Formula & Space group & Case & Method & S K-edge energy at the first inflection point (full core hole) [eV] & Energy of the first absorption maximum at the sulfur K edge in the full-core-hole (FCH) approximation [eV] & Cross-section σ at the first sulfur K-edge NEXAFS peak with a full 1s hole [Mb] & Energy of the strongest S K-edge peak (full core hole) [eV] \\
\hline
trigonal Na$_{2}$SO$_{3}$ & P$\bar{3}$ & element: S, hole: whole & r2SCAN, with a whole hole & 2477.2 & 2477.7 & 0.770 & 2477.7 \\
orthorhombic SOF$_{2}$ & Pmn2$_{1}$ & element: S, hole: whole & r2SCAN, with a whole hole & 2476.6 & 2477.2 & 0.738 & 2477.2 \\
rhombohedral (SF$_{3}$)(BF$_{4}$) & R3m & element: S, hole: whole & r2SCAN, with a whole hole & 2477.8 & 2478.3 & 1.400 & 2478.3 \\
trigonal AlS$_{3}$O$_{9}$Cl$_{3}$ & P$\bar{3}$ & element: S, hole: whole & r2SCAN, with a whole hole & 2477.5 & 2478.0 & 0.293 & 2480.9 \\